r²SCAN+rVV10 run on strontium telluride (P6_3/mmc) finished: electron effective mass in the ab plane = 0.35 m_e, c-axis electron effective mass = 0.63 m_e
r²SCAN+rVV10 run on Cs2MnAlS4 (Fddd) finished: electron effective mass along b = 2.3 m_e, electron m* (∥ a) = 3.6 m_e
r²SCAN run on Na2LiIrH6 (P-3m1) finished: electron effective mass in the ab plane = 0.62 m_e, c-axis electron effective mass = 0.55 m_e
r²SCAN+rVV10 run on C12H9Cl2N3O4 (P-1) finished: me* at 20° from [1−10] = 4.2 m_e, electron mass 18° off the ab-plane normal = 12 m_e, electron effective mass at 22° from the normal to the bc plane = 21 m_e
r²SCAN+U run on KCr5O8 (C2/m) finished: c-axis electron effective mass = 2.6 m_e, electron effective mass along b = 4.5 m_e, electron effective mass m* parallel to the reciprocal axis a* = 22 m_e
r²SCAN+rVV10 run on Cs2MgSnS4 (I-4) finished: electron effective mass in the ab plane = 0.53 m_e, c-axis electron effective mass = 0.65 m_e
r²SCAN+rVV10 run on C14H13NOS (P2_1) finished: electron effective mass along b = 3.2 m_e
r²SCAN run on K3Sc(BO3)2 (P-3m1) finished: electron effective mass in the ab plane = 0.84 m_e, c-axis electron effective mass = 0.48 m_e
r²SCAN run on Bi2In4S9 (P-3c1) finished: electron effective mass in the ab plane = 0.56 m_e, c-axis electron effective mass = 1.8 m_e
r²SCAN run on Na3Er(PO4)2 (C2/m) finished: me* at 12° from [101] = 0.48 m_e, me* along [10−1] = 0.50 m_e, electron effective mass along b = 0.52 m_e
r²SCAN run on sodium hydrogen cyanamide (Pbcm) finished: electron m* (∥ a) = 0.59 m_e, c-axis electron effective mass = 0.62 m_e, electron effective mass along b = 1.1 m_e
r²SCAN+rVV10 run on RbAgH2Br4 (I222) finished: electron m* (∥ a) = 0.32 m_e, electron effective mass along b = 0.42 m_e, c-axis electron effective mass = 0.43 m_e
r²SCAN run on Ba2MnNpS6 (C2/m) finished: electron effective mass along b = 0.80 m_e, electron effective mass at 8° from the normal to the bc plane = 0.83 m_e, effective mass of electrons at an angle of 8° to the crystallographic c axis = 1.2 m_e
r²SCAN run on RbNpWO6 (Imma) finished: electron m* (∥ a) = 1.0 m_e, c-axis electron effective mass = 1.3 m_e, electron effective mass along b = 2.4 m_e
r²SCAN run on Ag2F3 (C2/c) finished: electron effective mass at 11° from the normal to the bc plane = 1.1 m_e, electron effective mass along b = 4.2 m_e, effective mass of electrons at an angle of 11° to the crystallographic c axis = 7.8 m_e
r²SCAN+rVV10 run on C18H16O5 (P-1) finished: electron effective mass at 7° from the a axis = 14 m_e, me* at 6° from [01−1] = 34 m_e
r²SCAN+U run on Y2ZnNiO6 (R-3) finished: electron effective mass in the ab plane = 2.6 m_e, c-axis electron effective mass = 1.4 m_e
r²SCAN run on Ba2InF8 (C2/m) finished: c-axis electron effective mass = 2.2 m_e
r²SCAN+U run on MnO(SO4) (Pnma) finished: electron effective mass along b = 0.56 m_e, c-axis electron effective mass = 3.3 m_e, electron m* (∥ a) = 8.2 m_e
r²SCAN run on K2NaRhH6 (P-3m1) finished: electron effective mass in the ab plane = 0.81 m_e, c-axis electron effective mass = 0.80 m_e
r²SCAN+rVV10 run on ordered Mg0.5Hg0.5Br2 (R-3m) finished: electron effective mass in the ab plane = 0.62 m_e, c-axis electron effective mass = 2.0 m_e
r²SCAN+rVV10 run on RbTmMgTe3 (Cmcm) finished: electron m* (∥ a) = 0.21 m_e, c-axis electron effective mass = 1.1 m_e, electron effective mass along b = 1.2 m_e
r²SCAN+U run on RaMnO2 (P3_121) finished: electron effective mass in the ab plane = 0.51 m_e, c-axis electron effective mass = 0.54 m_e
r²SCAN+rVV10 run on POCl2F (P2_1/c) finished: electron effective mass along b = 0.91 m_e, me* at 9° from [101] = 1.0 m_e, me* at 7° from [10−1] = 1.1 m_e